Within HSE06 ΔSCF on r²SCAN geometries, a zinc antisite on the gallium site paired with substitutional tin on the indium site in InGaZnO4 (P2/m) (Ga and Zn ordered in rows, charge 0, on the In site with 6 O at 2.17 to 2.23 Å, atom: Zn with 5 O at 1.97 to 2.29 Å, part of the defect) (remark: such values missed their lab check, which had only other elements) is found to have a core-level Zn 2p binding-energy shift (relative to the perfect crystal) of -0.27 eV.